Simulation summary

| compound | case | method | remark | fluorine binding energy relative to the interstitial 5.8 Å inside amorphous Al2O3, with the Fermi level at the InP valence band maximum (positive if bound) [eV] |
|---|---|---|---|---|
| missing O atom with added F near the Al2O3-on-In-terminated-InP(001) interface | 0.1 Å into the amorphous Al2O3 from interface 1, the upper cation-terminated (001) face of InP against Al2O3 | DFT-r2SCAN | one site in one model; includes a wider rearrangement of the stack; a lower structure may be missing; not checked against measurements | 3.46 |